DFT results

| compound | space group | case | theory | work function [eV] | measured |
|---|---|---|---|---|---|
| Zr2ZnAl3 | R-3m | (11-20) surface | r2SCAN | 4.20 | - |
| L12 Pt₃Mg | - | (110) surface | r2SCAN | 4.73 | - |
| FeSmSi | #129 | (001) surface | r2SCAN | 2.34 | - |
| Ag₂Mg₂Li | #139 | (001) surface | r2SCAN | 3.40 | - |
| BeCo₂ | #139 | (110) surface | r2SCAN | 4.75 | - |
| Hf2Mn3Ni | R-3m | (21-31) surface | r2SCAN | 3.75 | - |
| Y3ZnN | Pnma | (100) surface | r2SCAN | 2.58 | - |
| In₅RuY | #123 | (112) surface | r2SCAN | 4.16 | - |
| AlZr₂Si | #38 | (110) surface | r2SCAN | 4.26 | - |
| half-Heusler AgMgSb | - | (210) surface | r2SCAN | 4.10 | - |
| Al₂Ni₃Ca | #191 | (202̄1) surface, spin-paired calculation | r2SCAN | 3.85 | - |
| Ga₂Y₄N | #139 | (001) surface | r²SCAN+rVV10 | 2.94 | - |
| Ti5Si2C3 | R-3m | (01-12) surface | r2SCAN | 4.06 | - |
| Sc2HfN3 | P-3m1 | (10-12) surface | r2SCAN | 2.02 | - |
| Cu₃PtMg₂ | #166 | (202̄5) surface | r2SCAN | 3.87 | - |
| Ru₆Ta₇B₈ | #175 | (101̄0) surface | r2SCAN | 4.21 | - |
| CdAu₂Zr | #225 | (111) surface | r2SCAN | 4.42 | - |
| IrCr₂ | #227 | (111) surface, spin-paired calculation | r2SCAN | 3.79 | - |
| hcp Dy | - | (0001) surface | r2SCAN | 3.57 | Dy (A3 (hcp), P63/mmc): work function 3.09 eV (thermionic) |
| Cu3Au-type Ir₃Ti | - | (221) surface | r2SCAN | 4.71 | - |
| Al₄Mo₂Er | #139 | (321) surface | r2SCAN | 4.00 | - |
| Rh₂Mo | #62 | (100) surface | r2SCAN | 4.69 | - |
| GdB | #63 | (010) surface | r²SCAN+rVV10 | 3.81 | - |
| SmNd₄N₄ | #12 | (101) surface | r2SCAN | 2.22 | - |
| MnFeB | C2/m | (10-2) surface | r2SCAN | 4.71 | - |
| Zr₄C₃O | #12 | (101) surface | r2SCAN | 2.70 | - |
| CuCeGe₂ | #63 | (131) surface | r2SCAN | 3.84 | - |
| Au₄Mn | #87 | (231) surface | r2SCAN | 4.83 | - |
| OsAl | Pm-3m | (210) surface | r2SCAN | 4.56 | - |
| Ga₄Rh₂Sc₅ | #55 | (170) surface | r2SCAN | 3.92 | - |
| Ni₄Si | #65 | (131) surface | r2SCAN | 4.63 | - |
| In₂RhLi | #225 | (210) surface | PBEsol | 3.96 | - |